DFT results

We ran HSE06+D3(BJ) on HfZrPtS6 (space group P3m1) (+0.75% biaxial strain in the (0001) plane) (remark: without LO-TO splitting) and found that its maximum zone-center phonon frequency (no LO-TO splitting) is 371 cm^-1.
We ran HSE12s on IrNb (space group Cmmm) (remark: without LO-TO splitting) and found that its maximum zone-center phonon frequency (no LO-TO splitting) is 236 cm^-1.
We ran PET-MAD-S 1.6 (machine-learned potential) on Mo₄Al (space group I4/m) (remark: without LO-TO splitting) and found that its maximum zone-center phonon frequency (no LO-TO splitting) is 309 cm^-1.
When Al₃NiIr₂Ti₃ (space group P6̄2m) is calculated with r2SCAN (remark: without LO-TO splitting), the maximum zone-center phonon frequency (no LO-TO splitting) is 378 cm^-1.
We ran PBEsol on Al₃BP₃As (space group Pmm2) (biaxially strained by +0.5% in the (001) plane) (remark: without LO-TO splitting) and found that its maximum zone-center phonon frequency (no LO-TO splitting) is 636 cm^-1.
We ran PBEsol on ScHgOSe (space group C2/m) (remark: without LO-TO splitting) and found that its maximum zone-center phonon frequency (no LO-TO splitting) is 580 cm^-1.
When Ba2N2H (space group C2/c) (-1% biaxial strain in the (001) plane) is calculated with r2SCAN (remark: without LO-TO splitting), the maximum zone-center phonon frequency (no LO-TO splitting) is 1312 cm^-1.
We ran r2SCAN on Cd3MgSe3Te (space group P3m1) (remark: without LO-TO splitting) and found that its maximum zone-center phonon frequency (no LO-TO splitting) is 305 cm^-1.
We ran MACE-MPA-0 (machine-learned potential) on SnZn4Se5 (space group I-4) (remark: without LO-TO splitting) and found that its maximum zone-center phonon frequency (no LO-TO splitting) is 190 cm^-1.
When Sc2FeRuIn2 (space group Amm2) (+2.4% uniaxial strain along [100]) is calculated with PBEsol (remark: without LO-TO splitting), the maximum zone-center phonon frequency (no LO-TO splitting) is 280 cm^-1.
When Bi₃Sr₆IBr₂ (space group C2/m) is calculated with SevenNet-l3i5 (machine-learned potential) (remark: without LO-TO splitting), the maximum zone-center phonon frequency (no LO-TO splitting) is 122 cm^-1.
We ran r2SCAN on CdPd₂Y (space group P6₃/mmc) (at a pressure of 9 GPa) (remark: without LO-TO splitting) and found that its maximum zone-center phonon frequency (no LO-TO splitting) is 200 cm^-1.